{"formula": "monoclinic ZnCd2O3 (zinc cadmium oxide)", "sg": "Cc", "xc": "r2SCAN", "average distance from the Zn site to its 4 nearest neighbors [Å]": 1.975}
{"formula": "monoclinic Zn2Si2P3Sb", "sg": "C2", "xc": "r2SCAN", "average distance from the Zn site to its 4 nearest neighbors [Å]": 2.434}
{"formula": "monoclinic Zn4STe3", "sg": "Cm", "xc": "r2SCAN", "average distance from the Zn site to its 4 nearest neighbors [Å]": 2.575}
{"formula": "monoclinic Cd5ZnS4Se2", "sg": "Cm", "xc": "r2SCAN", "average distance from the Zn site to its 4 nearest neighbors [Å]": 2.443}
{"formula": "monoclinic MgZnHg2S4 (magnesium zinc mercury sulfide)", "sg": "Cm", "xc": "PBEsol", "average distance from the Zn site to its 4 nearest neighbors [Å]": 2.358}
{"formula": "monoclinic ZnAg2GeS3Se", "sg": "Cm", "xc": "HSE06", "average distance from the Zn site to its 4 nearest neighbors [Å]": 2.410}
{"formula": "monoclinic Zn3SSeTe", "sg": "Cm", "xc": "r2SCAN", "average distance from the Zn site to its 4 nearest neighbors [Å]": 2.482}